formula & space group & case & functional & remark & result \\
\hline
RhSi (rhodium silicide) & Pnma & off-stoichiometric, +0.2 at.% Rh & r2SCAN + transition-state theory with r2SCAN vibrations & this method missed its lab check on diffusion in compounds; a lower path may exist & Arrhenius activation energy of the c-axis mass-transport diffusion coefficient of complete formula units (not a tracer coefficient) at 300 °C 2.22 eV; base-10 logarithm of the formula-unit diffusion coefficient for net, non-tracer transport parallel to c, in cm²/s, at 100 °C -33.3; base-10 logarithm of the formula-unit diffusion coefficient for net, non-tracer transport parallel to c, in cm²/s, at 300 °C -22.9; base-10 logarithm of the formula-unit diffusion coefficient for net, non-tracer transport parallel to c, in cm²/s, at 400 °C -20.0; pre-exponential factor of the net-transport (non-tracer) diffusion coefficient of whole formula units along the c axis 0.0004 cm²/s; ΔV* of the net-transport diffusivity of whole formula units (not tracer), along c 0.88 atomic volumes \\
LuSi (lutetium monosilicide) & Cmcm & stoichiometric composition & r2SCAN + transition-state theory with r2SCAN vibrations & this method missed its lab check on diffusion in compounds; a lower path may exist & activation energy for net-transport (non-tracer) diffusion of whole formula units along the b axis at 300 °C 5.08 eV; log10 of the mass-transport (not tracer) diffusion coefficient of whole formula units in cm²/s at 100 °C along the b axis -67.7; log10 of the mass-transport (not tracer) diffusion coefficient of whole formula units in cm²/s at 300 °C along the b axis -43.7; log10 of the mass-transport (not tracer) diffusion coefficient of whole formula units in cm²/s at 400 °C along the b axis -37.1; D0 for net transport of whole formula units (not tracer), ∥ b 8 cm²/s; diffusional activation volume, net transport of stoichiometric formula units rather than tracer, b direction 1.51 atomic volumes \\
Al5Mo & R-3c & 0.2 at.% excess Al & PBEsol + transition-state theory with r2SCAN vibrations & the same calculation in r2SCAN missed its lab check on diffusion in compounds; a lower path may exist & Arrhenius activation energy of the c-axis mass-transport diffusion coefficient of complete formula units (not a tracer coefficient) at 300 °C 4.64 eV; base-10 logarithm of the formula-unit diffusion coefficient for net, non-tracer transport parallel to c, in cm²/s, at 100 °C -64.1; base-10 logarithm of the formula-unit diffusion coefficient for net, non-tracer transport parallel to c, in cm²/s, at 300 °C -42.2; base-10 logarithm of the formula-unit diffusion coefficient for net, non-tracer transport parallel to c, in cm²/s, at 400 °C -36.1 \\
Ru2Si & Pnma & stoichiometric composition & r2SCAN + transition-state theory with r2SCAN vibrations & this method missed its lab check on diffusion in compounds; a lower path may exist & Arrhenius activation energy of the c-axis mass-transport diffusion coefficient of complete formula units (not a tracer coefficient) at 300 °C 3.76 eV; base-10 logarithm of the formula-unit diffusion coefficient for net, non-tracer transport parallel to c, in cm²/s, at 100 °C -50.5; base-10 logarithm of the formula-unit diffusion coefficient for net, non-tracer transport parallel to c, in cm²/s, at 300 °C -32.8; base-10 logarithm of the formula-unit diffusion coefficient for net, non-tracer transport parallel to c, in cm²/s, at 400 °C -27.8; pre-exponential factor of the net-transport (non-tracer) diffusion coefficient of whole formula units along the c axis 2 cm²/s; ΔV* of the net-transport diffusivity of whole formula units (not tracer), along c 0.90 atomic volumes \\
CaSi (calcium monosilicide) & Cmcm & off-stoichiometric, +0.2 at.% Ca & r2SCAN + transition-state theory with r2SCAN vibrations & this method missed its lab check on diffusion in compounds; uses lower magnetic states in which it wasn't relaxed; a lower path may exist & local Arrhenius slope −kB ∂ln D/∂(1/T) at 300 °C for net-transport, non-tracer D of whole formula units along a 3.29 eV; log10 of the mass-transport (not tracer) diffusion coefficient of whole formula units in cm²/s at 100 °C along the a axis -47.6; log10 of the mass-transport (not tracer) diffusion coefficient of whole formula units in cm²/s at 300 °C along the a axis -31.9; log10 of the mass-transport (not tracer) diffusion coefficient of whole formula units in cm²/s at 400 °C along the a axis -27.6; pre-exponential factor of the net-transport (non-tracer) diffusion coefficient of whole formula units along the a axis 0.001 cm²/s; ΔV* for diffusion of whole formula units ∥ a (net transport, not tracer) -0.57 atomic volumes \\
PtAl2 (platinum dialuminide) & Fm-3m & stoichiometric composition & RPBE + transition-state theory with r2SCAN vibrations & the same calculation in r2SCAN missed its lab check on diffusion in compounds; a lower path may exist & activation energy for net-transport (non-tracer) diffusion of whole formula units at 300 °C 2.93 eV; lg(D/(cm²/s)) for net, non-tracer transport of entire formula units, T = 100 °C -40.7; lg(D/(cm²/s)) for net, non-tracer transport of entire formula units, T = 300 °C -26.9; lg(D/(cm²/s)) for net, non-tracer transport of entire formula units, T = 400 °C -23.1 \\
YSi (yttrium monosilicide) & Cmcm & stoichiometric composition & PBEsol + transition-state theory with r2SCAN vibrations & the same calculation in r2SCAN missed its lab check on diffusion in compounds; a lower path may exist & Arrhenius activation energy of the c-axis mass-transport diffusion coefficient of complete formula units (not a tracer coefficient) at 300 °C 4.42 eV; base-10 logarithm of the formula-unit diffusion coefficient for net, non-tracer transport parallel to c, in cm²/s, at 100 °C -60.1; base-10 logarithm of the formula-unit diffusion coefficient for net, non-tracer transport parallel to c, in cm²/s, at 300 °C -39.3; base-10 logarithm of the formula-unit diffusion coefficient for net, non-tracer transport parallel to c, in cm²/s, at 400 °C -33.5 \\
Pt2Al3 & P-3m1 & 0.2 at.% excess Al & RPBE + transition-state theory with r2SCAN vibrations & the same calculation in r2SCAN missed its lab check on diffusion in compounds; a lower path may exist & Arrhenius activation energy of the c-axis mass-transport diffusion coefficient of complete formula units (not a tracer coefficient) at 300 °C 3.17 eV; base-10 logarithm of the formula-unit diffusion coefficient for net, non-tracer transport parallel to c, in cm²/s, at 100 °C -44.1; base-10 logarithm of the formula-unit diffusion coefficient for net, non-tracer transport parallel to c, in cm²/s, at 300 °C -29.1; base-10 logarithm of the formula-unit diffusion coefficient for net, non-tracer transport parallel to c, in cm²/s, at 400 °C -25.0 \\
ZrSi & Cmcm & 0.2 at.% excess Zr & RPBE + transition-state theory with r2SCAN vibrations & the same calculation in r2SCAN missed its lab check on diffusion in compounds; a lower path may exist & Arrhenius activation energy of the c-axis mass-transport diffusion coefficient of complete formula units (not a tracer coefficient) at 300 °C 2.39 eV; base-10 logarithm of the formula-unit diffusion coefficient for net, non-tracer transport parallel to c, in cm²/s, at 100 °C -35.9; base-10 logarithm of the formula-unit diffusion coefficient for net, non-tracer transport parallel to c, in cm²/s, at 300 °C -24.6; base-10 logarithm of the formula-unit diffusion coefficient for net, non-tracer transport parallel to c, in cm²/s, at 400 °C -21.5 \\
TiAl2 & Cmmm & ideal stoichiometry, b axis longer than a axis & PBEsol + transition-state theory with r2SCAN vibrations & the same calculation in r2SCAN missed its lab check on diffusion in compounds; a lower path may exist & Arrhenius activation energy of the c-axis mass-transport diffusion coefficient of complete formula units (not a tracer coefficient) at 300 °C 4.06 eV; base-10 logarithm of the formula-unit diffusion coefficient for net, non-tracer transport parallel to c, in cm²/s, at 100 °C -54.6; base-10 logarithm of the formula-unit diffusion coefficient for net, non-tracer transport parallel to c, in cm²/s, at 300 °C -35.4; base-10 logarithm of the formula-unit diffusion coefficient for net, non-tracer transport parallel to c, in cm²/s, at 400 °C -30.1 \\
Al3Zr (zirconium trialuminide) & I4/mmm & D0_23-ordered, no deviation from stoichiometry & RPBE + transition-state theory with r2SCAN vibrations & the same calculation in r2SCAN missed its lab check on diffusion in compounds; a lower path may exist & activation energy for net-transport (non-tracer) diffusion of whole formula units in the basal plane at 300 °C 3.89 eV; log10[Df.u. (cm² s⁻¹)] for net mass transport, not tracer diffusion, at 100 °C, ⊥ c -52.9; log10[Df.u. (cm² s⁻¹)] for net mass transport, not tracer diffusion, at 300 °C, ⊥ c -34.6; log10[Df.u. (cm² s⁻¹)] for net mass transport, not tracer diffusion, at 400 °C, ⊥ c -29.5 \\